Computed values

* dissociation of adsorbed CH2NH2 into adsorbed CHNH2 and H on the Ni/Si-terminated NiSi(111) surface: harmonic transition-state theory on RPBE//rev-vdW-DF2 log10 of the forward rate constant in s⁻¹ (200 °C) 2.0, log10 of the forward rate constant in s⁻¹ (300 °C) 4.1, log10 of the forward rate constant in s⁻¹ (400 °C) 5.6, log10 of the backward rate constant in s⁻¹ (300 °C, per site at unit coverages) 3.2
* NH_ads → H_ads + N_ads on the (0001) surface of cobalt: harmonic transition-state theory on r2SCAN+rVV10//rev-vdW-DF2 (remark: the same calculation in rev-vdW-DF2 missed its lab check on barriers) log10 of the forward rate constant in s⁻¹ (200 °C) -1.3, log10 of the forward rate constant in s⁻¹ (300 °C) 1.3, log10 of the forward rate constant in s⁻¹ (400 °C) 3.1, log10 of the backward rate constant in s⁻¹ (300 °C, per site at unit coverages) 3.9
* the reaction CH2CHC(O)CHCHC* → CH2CHC(O)CHCC* + H* on Rh(211): harmonic transition-state theory on optB88-vdW//rev-vdW-DF2 (remark: the same calculation in rev-vdW-DF2 missed its lab check on barriers) log10 of the forward rate constant in s⁻¹ (200 °C) 5.9, log10 of the forward rate constant in s⁻¹ (300 °C) 7.3, log10 of the forward rate constant in s⁻¹ (400 °C) 8.2, log10 of the backward rate constant in s⁻¹ (300 °C, per site at unit coverages) 7.6
* fragmentation (CH3)3CNH2(a) → CH3C(CH3)CH3(a) + NH2(a) on (10-11)-oriented ε-TaN with nitrogen termination: harmonic transition-state theory on rev-vdW-DF2 (remark: this method missed its lab check on barriers; further bonds break past the saddle) log10 of the forward rate constant in s⁻¹ (200 °C) 2.8, log10 of the forward rate constant in s⁻¹ (300 °C) 4.7, log10 of the forward rate constant in s⁻¹ (400 °C) 6.1, log10 of the backward rate constant in s⁻¹ (300 °C, per site at unit coverages) -4.4, log10 of the reaction probability per collision from the gas (300 °C) 0.0
* reaction Ru(Cp)* + O* → Ru* + cyclo[CH(O)CHCHCHCH]* on Ru(10-11): harmonic transition-state theory on RPBE//rev-vdW-DF2 (remark: the path may rise further; a lower path, on which other bonds change too, may exist; only an estimate, as no saddle converged) log10 of the forward rate constant in s⁻¹ (200 °C, per site at unit coverages) -21.0, log10 of the forward rate constant in s⁻¹ (300 °C, per site at unit coverages) -15.3, log10 of the forward rate constant in s⁻¹ (400 °C, per site at unit coverages) -11.4, log10 of the backward rate constant in s⁻¹ (300 °C, per site at unit coverages) 1.0
* reaction CH2CHCH* + O* → CH2CHC* + OH* on the Ir(211) surface: harmonic transition-state theory on optB88-vdW//rev-vdW-DF2 (remark: the same calculation in rev-vdW-DF2 missed its lab check on barriers; a much lower path may exist) log10 of the forward rate constant in s⁻¹ (200 °C, per site at unit coverages) -7.4, log10 of the forward rate constant in s⁻¹ (300 °C, per site at unit coverages) -3.9, log10 of the forward rate constant in s⁻¹ (400 °C, per site at unit coverages) -1.4, log10 of the backward rate constant in s⁻¹ (300 °C, per site at unit coverages) -3.2
* reaction Ti(N(CH3)2)4* + H* → Ti(N(CH3)2)3* + HN(CH3)2* on Al-terminated Al3Ti(110): harmonic transition-state theory on optB88-vdW//rev-vdW-DF2 (remark: the same calculation in rev-vdW-DF2 missed its lab check on barriers; only an estimate, as no saddle converged) log10 of the forward rate constant in s⁻¹ (200 °C, per site at unit coverages) 3.8, log10 of the forward rate constant in s⁻¹ (300 °C, per site at unit coverages) 5.6, log10 of the forward rate constant in s⁻¹ (400 °C, per site at unit coverages) 6.8, log10 of the backward rate constant in s⁻¹ (300 °C, per site at unit coverages) -4.1
* the reaction Ta(CH3C(CH2)CH3)(CH3)3Cl* → Ta(CH3)3Cl* + CH3C(CH2)CH3* on Al-terminated Al3Ta(110): harmonic transition-state theory on RPBE//rev-vdW-DF2 log10 of the forward rate constant in s⁻¹ (200 °C) 11.3, log10 of the forward rate constant in s⁻¹ (300 °C) 11.7, log10 of the forward rate constant in s⁻¹ (400 °C) 11.9, log10 of the backward rate constant in s⁻¹ (300 °C, per site at unit coverages) -3.7